Calculated properties

Task: estimate the r²SCAN result for MgCdZn4Se2Te4 [C222, no. 21].
Answer: volume 28.3 Å³ per atom